DFT results

Nb diffusion in bulk Ru by RPBE (remark: the same calculation in r2SCAN missed its lab check) => relative energy of substitutional Nb, referenced to the most stable Nb state there 0.00 eV, energy of the Nb–vacancy complex on Ru sites above the most stable Nb configuration there 2.54 eV
migration of Nb atoms through the bulk iridium lattice by DFT (PBEsol) (remark: the same calculation in r2SCAN missed its lab check) => relative energy of substitutional Nb, referenced to the most stable Nb state there 0.00 eV, energy of the Nb–vacancy complex on Ir sites above the most stable Nb configuration there 1.79 eV